First-principles data

Calculations on wolframite-type ScTaO4 in #13 with r2SCAN+rVV10 yield a binding energy of the lowest excitonic state corrected for screening by lattice polarisation of 0.1635 eV, a phonon-screened radius of the lowest exciton of 3.3 Å, a relative drop in exciton Eb due to ionic polarisation (lowest state, direct or indirect) of 69 % and a phonon energy ħω below which 90% of the lattice screening arises of 104 meV. With r2SCAN+rVV10, we obtain for tetragonal AlPO4 in #82 a binding energy of the lowest excitonic state corrected for screening by lattice polarisation of 0.9526 eV, a phonon-screened radius of the lowest exciton of 2.4 Å, a relative drop in exciton Eb due to ionic polarisation (lowest state, direct or indirect) of 36 % and a phonon energy ħω below which 90% of the lattice screening arises of 153 meV. Calculations on portlandite (Ca(OH)2) with r2SCAN+rVV10 yield a binding energy of the lowest excitonic state corrected for screening by lattice polarisation of 0.3439 eV, a phonon-screened radius of the lowest exciton of 4.1 Å, a relative drop in exciton Eb due to ionic polarisation (lowest state, direct or indirect) of 52 % and a phonon energy ħω below which 90% of the lattice screening arises of 74 meV.